{"compound": "Cu2MgSiS2TeSe", "space_group": "Cm, monoclinic", "system": "Cm ordering, 67% unlike pairs", "method": "PET-OMat-S (machine-learned potential)", "atomic volume [Å3/atom]": 21.8}
{"compound": "NiPd3Mn2", "space_group": "C2/m, monoclinic", "system": "uniaxial strain ∥ [010]: -2.4%", "method": "optPBE-vdW", "atomic volume [Å3/atom]": 14.4}
{"compound": "paramelaconite (Cu4O3)", "method": "GGA-PBEsol", "magnetic moment [Bohr magnetons per atom]": 0.12}
{"compound": "sodium hydrogen selenide", "space_group": "P4/nmm, tetragonal", "method": "BEEF-vdW", "remark": "doubtful: it relaxed to a cell whose proportions differ from the given one's by over 8%", "lowest ω_opt(Γ) (< 0 if imaginary) [cm^-1]": 74.83, "R at 589 nm [%]": 9.718, "optical constant n at 589 nm": 1.906, "absorption index k at 589 nm": 0.000, "optical constant n at 193 nm": 1.725, "absorption index k at 193 nm": 0.640}
{"compound": "Ga2Hg2Sr", "space_group": "P4/nmm, tetragonal", "method": "revTPSS", "density of states N(E) averaged over approximately EF ± 0.2 eV [states/eV per atom]": 0.364}
{"compound": "MoBiN3", "space_group": "Ama2, orthorhombic", "system": "uniaxial strain ∥ [100]: -1%", "method": "SCAN", "harmonic average of the effective mass of holes over crystal directions [m_e]": 0.443}
{"compound": "Bi2Se3", "space_group": "P31c", "system": "-1% biaxial strain in the (10-10) plane", "method": "revM06", "computed band-gap energy [eV]": 2.46, "experimental value": "unstrained Bi2Se3 (tetradymite type, R-3m): band gap 0.28 eV"}
{"compound": "Ba3As2S8", "space_group": "P-3m1, trigonal", "system": "biaxial ε∥ = -0.75%, (0001) plane", "method": "r²SCAN", "computed lowest direct bandgap [eV]": 1.546}
{"compound": "Zn5SnSe5Te", "space_group": "P3m1, trigonal", "method": "r²SCAN", "remark": "doubtful", "c-axis length [Å]": 21.82}
{"compound": "ordered Ta0.5Nb0.5WCo4", "space_group": "P3m1, trigonal", "system": "uniaxial strain ∥ [1-100]: -3%", "method": "WC", "density of states N(E) averaged over approximately EF ± 0.4 eV [states/eV per atom]": 1.469}
{"compound": "PbIn2Cl2Br2", "space_group": "C2/m, monoclinic", "method": "r²SCAN+rVV10", "min. Pb–1NN distance [Å]": 2.893, "largest Pb–ligand distance in the first coordination shell [Å]": 3.009}
{"compound": "SrB2O3F2", "space_group": "P31m", "method": "RPA@r²SCAN", "formation energy [eV/atom]": -3.19}
{"compound": "CrTeBr", "space_group": "C2/m, monoclinic", "method": "rVV10", "remark": "without LO-TO splitting", "maximum zone-center phonon frequency (no LO-TO splitting) [cm^-1]": 248}
{"compound": "calcium ferrite-type CaAl2O4", "space_group": "Pnma", "system": "at 4 GPa", "method": "GGA-PBEsol", "harmonic average of the effective mass of holes over crystal directions [m_e]": 1.281}
{"compound": "Sr3N2", "space_group": "C2/m", "method": "r²SCAN", "electron band mass [m_e]": 0.26}
{"compound": "Ge4OF6", "space_group": "R3, rhombohedral", "method": "rev-vdW-DF2", "remark": "doubtful", "harmonic average of the effective mass of holes over crystal directions [m_e]": 3.089}
{"compound": "Cu3Pt5", "space_group": "Cmmm, orthorhombic", "method": "r²SCAN", "atomic volume [Å3/atom]": 14.0}
{"compound": "HgCuAgGeSe4", "space_group": "Ama2, orthorhombic", "method": "PET-OMat-S (machine-learned potential)", "Hill-averaged shear modulus GH [GPa]": 12.53, "Hill Young's modulus EH [GPa]": 34.54, "maximum zone-centre vibrational frequency of the computational cell [cm^-1]": 213.9, "ΔE vs. I-4 order [meV atom⁻¹]": 59.72, "Poisson's ratio (Voigt–Reuss–Hill average)": 0.379, "longitudinal sound velocity vl (polycrystalline) [km/s]": 3.251}
{"compound": "C4H10F4GeS2", "space_group": "P21/c", "system": "at 4.5 GPa", "method": "HISS", "computed lowest direct bandgap [eV]": 6.610}
{"compound": "KBi2", "space_group": "Fd-3m", "method": "MACE-MPA-0 (machine-learned potential)", "formation energy [eV/atom]": -0.28}
{"compound": "SnTi2N", "space_group": "P63/mmc, hexagonal", "method": "PBEsol+DMFT", "largest screened d-shell local moment in the paramagnetic phase [Bohr magnetons]": 0.175, "max. instantaneous d moment [Bohr magnetons]": 1.574, "quasiparticle mass renormalization": 1.220}
{"compound": "Co4Pd3Cu", "space_group": "Immm", "method": "r²SCAN", "atomic volume [Å3/atom]": 12.7}
{"compound": "NiCo2Ti3Si3", "space_group": "P3m1, trigonal", "method": "MACE-MPA-0 (machine-learned potential)", "remark": "without LO-TO splitting", "maximum zone-center phonon frequency (no LO-TO splitting) [cm^-1]": 321}
{"compound": "NiPt4Fe5", "space_group": "P4/mmm, tetragonal", "system": "uniaxial strain ∥ [001]: +1.5%", "method": "r²SCAN", "atomic volume [Å3/atom]": 13.5}
{"compound": "Pu2C3-type yttrium sesquicarbide", "method": "r²SCAN", "atomic volume [Å3/atom]": 14.0}
{"compound": "Rh3TiZr2", "space_group": "Immm, orthorhombic", "system": "uniaxial strain ∥ [001]: +4.5%", "method": "TM", "density of states N(E) averaged over approximately EF ± 0.2 eV [states/eV per atom]": 0.421}
{"compound": "AgYIn2I6", "space_group": "R3", "method": "SevenNet-l3i5 (machine-learned potential)", "lowest ω_opt(Γ) (< 0 if imaginary) [cm^-1]": 23.07}
{"compound": "ordered Ba0.5Sr0.5In", "space_group": "R3m, rhombohedral", "method": "r²SCAN", "θD from the mean sound velocity [K]": 154.9}
{"compound": "PbFeCu", "space_group": "P4/nmm, tetragonal", "method": "r²SCAN", "remark": "without LO-TO splitting", "maximum zone-center phonon frequency (no LO-TO splitting) [cm^-1]": 210}
{"compound": "Al2PAs", "space_group": "R3m", "system": "-2.4% biaxial strain in the (10-10) plane", "method": "r²SCAN", "E(ε) − E(0) [meV atom⁻¹]": 13.87, "⟨σ∥⟩ (tension positive) [GPa]": -4.333}
{"compound": "In2CuAgS4", "space_group": "P1, triclinic", "method": "GGA-PBEsol", "ΔE vs. I-42m order [meV atom⁻¹]": 28.93}
{"compound": "IrTiO3", "space_group": "R3c, rhombohedral", "method": "PBEsol+DMFT", "largest screened d-shell local moment in the paramagnetic phase [Bohr magnetons]": 0.662, "max. instantaneous d moment [Bohr magnetons]": 1.362, "quasiparticle mass renormalization": 2.109}